Computed values

1. YMgNi2Ge2 [P-3m1]: DFT-r2SCAN V_zz(Ni) 2.01 ×10²¹ V/m², EFG asymmetry parameter η at the Ni site 0.00, modulus of the nickel nuclear quadrupole coupling e²Qq/h 7.88 MHz, highest zero-field quadrupole resonance frequency of the Ni nuclei 3.94 MHz, V_zz(Ge) 6.49 ×10²¹ V/m², EFG asymmetry parameter η at the Ge site 0.00
2. Mn2Pt9Sb [P4/mmm]: DFT-r2SCAN Mn-site μ_spin magnitude (incl. SOC) 4.12 Bohr magnetons
3. Ba2Cu(AsO4)2 [C2/m]: r2SCAN+U modulus of the copper nuclear quadrupole coupling e²Qq/h 46.1 MHz, highest zero-field quadrupole resonance frequency of the Cu nuclei 23.1 MHz, V_zz(As) 4.69 ×10²¹ V/m², EFG asymmetry parameter η at the As site 0.84, modulus of the arsenic nuclear quadrupole coupling e²Qq/h 35.3 MHz, highest zero-field quadrupole resonance frequency of the As nuclei 19.6 MHz
4. La2NiZn7 [P-4m2]: DFT-r2SCAN cell volume per atom 18.8 Å³/atom
5. Y6AgAu5 [Cmmm]: DFT-r2SCAN average Bader volume of Y 15.8 Å3, average Bader volume of Ag 27.3 Å3, average Bader volume of Au 31.1 Å3
6. HfPtAu [P4/nmm]: DFT-r2SCAN elastic stiffness constant C11 241 GPa, elastic stiffness constant C12 176 GPa, elastic stiffness constant C13 130 GPa, elastic stiffness constant C33 334 GPa, elastic stiffness constant C44 71.9 GPa, elastic stiffness constant C66 126 GPa
7. NbCo [Cmcm]: DFT-r2SCAN (remark: metallic, and in good metals electrons carry most of the heat) B/G ratio 2.56, longitudinal sound velocity 5.75 km s⁻¹, shear-wave speed c_s 2.91 km s⁻¹, average sound velocity 3.26 km s⁻¹, Debye temperature θ_D 400 K, minimum lattice thermal conductivity 1.1 W/(m·K)
8. CaNi2RuO6 [R3]: r2SCAN+U distance between the nearest nickel and oxygen atoms 1.94 angstrom, distance between the nearest ruthenium and oxygen atoms 1.95 angstrom, distance between the nearest calcium and oxygen atoms 2.23 angstrom
9. Y2Pd4GaSn3 [P-4m2]: DFT-r2SCAN 4p-projected electron count per Ga site in the occupied bands 2.3, centre of gravity of the occupied Ga 4p states with respect to the Fermi energy -3.12 eV, 5s-projected electron count per Sn site in the occupied bands 1.3, centre of gravity of the occupied Sn 5s states with respect to the Fermi energy -8.00 eV, 5p-projected electron count per Sn site in the occupied bands 2.8, centre of gravity of the occupied Sn 5p states with respect to the Fermi energy -3.10 eV
10. YSc2Zr3N6 [C2/m]: DFT-r2SCAN cell volume per atom 12.2 Å³/atom
11. Pb2Bi2Se2S3 [P-3m1]: r2SCAN + SOC r2SCAN band gap with spin-orbit coupling 0.15 eV
12. TlRhVCl6 [P312]: r2SCAN+U+rVV10 distance between the nearest rhodium and chlorine atoms 2.36 angstrom, distance between the nearest vanadium and chlorine atoms 2.47 angstrom, distance between the nearest thallium and chlorine atoms 3.13 angstrom
13. Sr2Zn4AlSn3 [P-4m2]: DFT-r2SCAN modulus of the aluminum nuclear quadrupole coupling e²Qq/h 10.3 MHz, highest zero-field quadrupole resonance frequency of the Al nuclei 3.10 MHz
14. ScMgPt5Si2 [P4/mmm]: DFT-r2SCAN average QTAIM charge of Sc 1.74 e, average QTAIM charge of Mg 1.66 e, average QTAIM charge of Pt -1.08 e, average QTAIM charge of Si 0.99 e
15. BaHgSiS4 [Ama2]: r2SCAN+rVV10 m_h* along b 0.42 mₑ, m_h* along c 1.2 mₑ, m_h* (∥ a) 4.0 mₑ
16. TiCo3H [Pm-3m]: DFT-r2SCAN ε_2^inter(0.5 eV) 13, ε_2^inter(0.75 eV) 8.6, ε_2^inter(1 eV) 13, ε_2^inter(1.25 eV) 20, ε_2^inter(1.5 eV) 27, ε_2^inter(2 eV) 53
17. Cs2ThBr4Cl2 [C2/m]: r2SCAN+rVV10 distance between the nearest thorium and chlorine atoms 2.67 angstrom, distance between the nearest thorium and bromine atoms 2.84 angstrom, distance between the nearest cesium and chlorine atoms 3.67 angstrom
18. alpha-lithium uranyl phosphate: DFT-r2SCAN cell volume per atom 13.1 Å³/atom
19. CsPO2N2H4 [P43212]: DFT-r2SCAN in-plane (ab) electron effective mass 0.46 mₑ, electron m* (∥ c) 0.45 mₑ
20. ScFe4Al [F-43m]: DFT-r2SCAN CIELAB lightness 79, color coordinate a* 0.00, CIELAB b* 4, chroma C* 4
21. Sr2Pt4AgSi3 [P-4m2]: DFT-r2SCAN real part of the relative permittivity at 633 nm -7.5, absorptive part ε_2 of the complex permittivity for 633 nm light 12
22. Tl3Ce2CrSe6 [C2/m]: r2SCAN+rVV10 6s-projected electron count per Tl site in the occupied bands 1.9, centre of gravity of the occupied Tl 6s states with respect to the Fermi energy -5.31 eV, 6p-projected electron count per Tl site in the occupied bands 1.0, 5d-projected electron count per Ce site in the occupied bands 1.8, 4f-projected electron count per Ce site in the occupied bands 1.2, centre of gravity of the occupied Ce 4f states with respect to the Fermi energy -0.29 eV
23. NiGeAsO6 [P-31c]: r2SCAN+U net magnetic moment μ 0.33 μ_B/atom
24. Tl2PtI4Br2 [C2/m]: DFT-HSE06 theoretical direct gap E_g^dir 1.32 eV, theoretical band gap with SOC 1.23 eV, theoretical lowest direct energy gap with spin–orbit effects 1.28 eV